methyl-terminated amorphous SiO₂ with residual OH (2.8 Si-CH₃ and 1.4 OH per nm²), a model of SiOCH, reaction O-H* + Ru(C6H6)(chd) → O-Ru(C6H6)(chd·H)* (Ru(C6H6)(chd) = (benzene)(1,3-cyclohexadiene)ruthenium) at a full inhibitor layer of bis(dimethylamino)dimethylsilane (bound by SiMe2(NMe2)2 + H* → SiC4H12N* + C2H7N; 0.7 per nm²), simulation cell cross-section 1.45 nm²; rev-vdW-DF2//r2SCAN+rVV10 (remark: not checked against measurements; a spectator ligand has slipped on or left its metal; one patch of a glass that a learned potential made; the slab may have a lower form); transition-state level, with the zero of energy at the separated reactants 1.56 eV; barrier height measured from the adsorbed state 2.17 eV; change in transition-state energy due to the inhibitor (inhibited − uninhibited, most favorable site on each) 1.27 eV
a-Al₂O₃ (7.2 OH/nm²), reaction O-[C4H12NSi]* + MoO2Cl2 → O-MoOCl2(O[C4H12NSi])* at a full inhibitor layer of bis(dimethylamino)dimethylsilane (bound by SiMe2(NMe2)2 + H* → SiC4H12N* + C2H7N; 1.8 per nm²), less one molecule per cell,, 10 Pa gas pressure, 1.11 nm² cell; transition-state theory on optB88-vdW//r2SCAN+rVV10 (remark: not checked against measurements; an unconfirmed saddle; one patch of a glass that a learned potential made; other bonds change too; the product can fall back, so it assumes a further step that takes 1 s; the slab has a lower form; with estimated vibrations); lg(r_net / s⁻¹) per site, competing pathways excluded, T = 250 °C -3.4; lg(r_net / s⁻¹) per site, competing pathways excluded, T = 400 °C -5.6; lg(r_net / s⁻¹) per site, competing pathways excluded, T = 550 °C -7.1
the reaction SiHCH3* → SiCH3* + H* on Si-terminated NiSi2(111); harmonic transition-state theory on rev-vdW-DF2 (remark: this method missed its lab check on barriers); log10(k_f/s⁻¹) at 200 °C 9.1; log10(k_f/s⁻¹) at 300 °C 9.8; log10(k_f/s⁻¹) at 400 °C 10.2; log10 k_b (s⁻¹ per site, unit coverages) at 300 °C 9.5
CH₃CH(CH₃)OH* → CH₃CH(CH₂)OH* + H* on Rh(111) precovered with 3.0 PF₃/nm², cell cross-section 1.01 nm^2; r2SCAN+rVV10//rev-vdW-DF2 (remark: the same calculation in rev-vdW-DF2 missed its lab check on clean surfaces' barriers; any barrier to entering the layer is left out; the slab's lower magnetic state isn't used); energy of the activated complex relative to the reactant in the gas phase -0.46 eV
a single Mo adatom on Ru(0001) with a quarter monolayer of C; r2SCAN+rVV10 (remark: not checked against measurements; the added element's arrangement is assumed); lowest hopping diffusion barrier 0.570 eV
the aqueous cleavage of the Ga-N bond of [Ga(OH)3-NH2]⁻ (a cluster model of GaN in an alkali) by HF with H3O⁺, 3 further explicit waters, etchant at 1 mol/L, its parts already together, a path on which the metal first binds the new group; PBE0-D3(BJ)/SMD//B3LYP-D4 (remark: this method missed its lab check; includes the metal's uptake of water; the metal may hold too few waters); Gibbs free energy of the reactant complex relative to the separated reactants at 25 °C -123.8 kJ/mol; ΔG‡(TS1) vs. separated reactants (Ga–F formation, 25 °C) -104.7 kJ/mol; intermediate free energy referenced to the free reactants (bond not yet broken, entering group other than water bonded to the metal, 25 °C) -141.1 kJ/mol; Gibbs free energy change ΔG on going from the separated reactants to the second TS (Ga–N scission) at 25 °C -101.6 kJ/mol; ΔG of the product complex vs. separated reactants (25 °C) -144.5 kJ/mol
a-InGaZnO₄ obtained at a quenching rate of 3 K ps⁻¹, Ga atom (neighbours O at 1.82, 1.84 and 1.88 Å; H at 1.63 Å; nearest metal In at 2.89 Å; 1.63 Å from the defect) at interstitial H (charge -1; as H on metal; nearest metals Ga at 1.6 Å, In at 2.1 Å, Zn at 2.6 Å, Zn at 3.2 Å and Zn at 3.3 Å); HSE06 ΔSCF on r2SCAN geometries (remark: not checked against measurements; a learned potential made the glass; usually not the lowest form at this charge; includes a lasting rearrangement of the glass; without the cell's charged background, about 0.2 eV higher per unit of positive charge); Ga 2p core-level binding energy shift relative to the Ga average in the defect-free film -0.12 eV
Pd2Si (P-62m), randomly placed Si vacancies, 5.8 per 100 lattice sites, or 17% of the Si sites; PBEsol (remark: many defects may have changed form on relaxing; a cell changed shape, which a film might not allow); shortest Si–Si distance 3.05 Å; d_min(Si–Pd) 2.30 Å; shortest Pd–Pd distance 2.57 Å